Simulation summary

tetragonal AlAgGeS4 in I-4
functional: PET-OMAD-S (machine-learned potential)
V/N: 21.8 Å^3/atom

rhombohedral TaBiSrBaO6 in R3
functional: SevenNet-0 (machine-learned potential)
G_Hill: 42.88 GPa
isotropic Young's modulus in the Voigt–Reuss–Hill (VRH) scheme: 114.0 GPa
highest Γ-point phonon frequency of the simulation cell: 733.3 1/cm
ΔE_mix vs. R-3 Ba2BiTaO6 and R-3 Sr2BiTaO6: 5.748 meV per atom
Poisson's ratio (Hill): 0.329
longitudinal wave speed cL in a polycrystal: 4.753 km s⁻¹

rhombohedral Ga3AlCu2O8 in R-3m
functional: DFT (r2SCAN)
remark: doubtful: the cells may differ in a second way, such as a distortion that only some of them made, so their differences needn't come from the stated change
ρ_calc: 5.777 g/cm3

monoclinic SnGeSi in C2/m
functional: vdW-DF-cx
remark: doubtful: the gap is so narrow that the bands may be crossed or inverted
calculated smallest direct gap: 0.233 eV

rhombohedral Sn2Zn3CdO8 in R-3m
functional: DFT (r2SCAN)
cell length a: 6.215 Å
c: 15.20 Å
ρ_calc: 6.603 g/cm3
mean nearest-neighbor separation: 2.023 Å

trigonal WVNb in P3m1
functional: DFT-PBEsol
Debye temperature from elastic wave velocities: 292.2 K

rhombohedral In2MgGeO6 in R-3, using the MgLa2GeO6 cell parameters
functional: HSE06+BSE
index of refraction at 589 nm (excitons included): 2.199

Ba2ZnAl in R3m
functional: DFT-PBEsol
near-Fermi-level density of states (DOS, window half-width ≈ 0.2 eV): 1.161 states/eV per atom
average Fermi velocity: 2.331 10⁵ m/s
G_Hill: 5.74 GPa
isotropic Young's modulus in the Voigt–Reuss–Hill (VRH) scheme: 15.18 GPa
elastic stiffness constant C11: 31.23 GPa
elastic stiffness constant C12: 9.68 GPa

Hf2NbVN2 in Pm
functional: DFT (r2SCAN)
ρ_calc: 10.81 g/cm3
mean nearest-neighbor separation: 2.119 Å
cell length a: 4.923 Å
length of lattice vector b: 3.049 Å
c: 5.413 Å
interaxial angle β in the conventional cell: 91.88 degrees

tetragonal NaMgPO4 (sodium magnesium orthophosphate) in I-4, 20 GPa
functional: DFT-PBEsol
remark: without LO-TO splitting
maximum zone-center phonon frequency (no LO-TO splitting): 1106 1/cm

NiAs-type SnAu, uniaxial strain ε = +3% along [1-100]
functional: DFT (r2SCAN)
softest optical mode frequency at q = 0 (negative if unstable): 45.72 1/cm

cubic AlHgIrTi in F-43m
functional: PET-MAD-S 1.6 (machine-learned potential)
remark: without LO-TO splitting
maximum zone-center phonon frequency (no LO-TO splitting): 260 1/cm